First-principles data

- Ti4NbC4 (titanium niobium carbide) [C2/m, #12], (31-2) facet: BEEF-vdW, on RPBE's structures adsorption energy of O by BEEF-vdW -3.01 eV